First-principles data

Zn$_{2}$Rh$_{3}$Ba [P6/mmm] was studied in r²SCAN, where its volume equals 18.1 Å³/atom.

Within LAK, HfTeH2 [R3m] is found to have a hole effective mass (harmonic mean over directions) of 0.275 mₑ.

a (0001)-oriented Co$_{9}$NbTa$_{2}$ surface [R-3m] (12.3 Å slab) was studied in r²SCAN, where its magnetic moment equals 0.54 μB/atom.

Within WC, a (1 0 1)-oriented Ga$_{4}$V$_{2}$Sc surface [I4/mmm] (16.0 Å slab) is found to have a work function Φ of 4.66 eV.